Crystal  Space group  Case  Theory  Remark  Ballistic conductance per area (across the (001) plane) [×10¹⁵ S/m²]  Ballistic conductance per area (across the (100) plane) [×10¹⁵ S/m²]  Ballistic conductance per area (across the (110) plane) [×10¹⁵ S/m²]  Ballistic conductance per area (across the (101) plane) [×10¹⁵ S/m²]  Ballistic conductance per area (across the (111) plane) [×10¹⁵ S/m²]
Ru2Al3  I4/mmm  DFT-r2SCAN optimised crystal structure  r²SCAN  -  0.285  0.488  0.515  0.481  0.512
NbTe4 (niobium tetratelluride)  P4/mcc  DFT-r2SCAN optimised crystal structure  LAK  without dispersion, so weakly bound layers or chains may lie too far apart  0.250  0.117  0.117  0.204  0.179